crystal; case; method; remark; thermochemical threshold E_th(0 K) [eV]
gas-phase dissociative electron attachment e⁻ + MeC≡CMe → CH3CCCH2 + H⁻; parent molecule: 2-butyne; ωB97M-V//ωB97X-D3(BJ); not checked against measurements; 3.05
dissociative electron attachment to gas-phase BOF yielding F⁻ and BO; -; B2GP-PLYP-D3(BJ)//ωB97X-D3(BJ); not checked against measurements; 3.51
gas-phase dissociative ionization e⁻ + HfCl4(NHMe2) → HfCl3(NHMe2) + Cl⁺ + 2 e⁻; -; ωB97M-V//ωB97X-D3(BJ); not checked against measurements; 18.12
the gas-phase dissociative electron attachment e⁻ + SiClBr → SiBr + Cl⁻; -; r2SCAN-D4//ωB97X-D3(BJ); not checked against measurements; 0.81
the gas-phase dissociative ionization e⁻ + ZnCl2(AsH3) → ZnCl2⁺ + AsH3 + 2 e⁻; -; B2GP-PLYP-D3(BJ)//ωB97X-D3(BJ); not checked against measurements; 12.05
gas-phase dissociative ionization e⁻ + SiCpF → SiF⁺ + Cp + 2 e⁻; -; r2SCAN-D4//ωB97X-D3(BJ); not checked against measurements; 10.77
gas-phase ion-pair formation e⁻ + P(OEt)2 → P(OEt)⁻ + OEt⁺ (rearranged) + e⁻; -; r2SCAN-D4//ωB97X-D3(BJ); not checked against measurements; 9.18
gas-phase dissociative electron attachment e⁻ + P(vinyl)2 → P(vinyl) + C2H3⁻; -; ωB97M-V//ωB97X-D3(BJ); not checked against measurements; 2.48
the gas-phase dissociative ionization e⁻ + SnH(SiH3) → Sn(SiH3) + H⁺ + 2 e⁻; -; CCSD(T)//ωB97X-D3(BJ); not checked against measurements; 16.16
gas-phase dissociative electron attachment e⁻ + MoEtCl4 → MoCl4 + C2H5⁻; -; B2GP-PLYP-D3(BJ)//ωB97X-D3(BJ); not checked against measurements; 1.41
gas-phase DEA channel Ge(OH)₂ + e⁻ → Ge(OH)⁻ + OH; -; PBE0-D3(BJ)//ωB97X-D3(BJ); not checked against measurements; 3.74
gas-phase ion-pair formation e⁻ + MoO2(OMe)2 → MoO2(OMe)⁻ + OCH3⁺ (rearranged) + e⁻; -; CCSD(T)//ωB97X-D3(BJ); "not checked against measurements; some of this molecule's thresholds have a large triples correction"; 9.48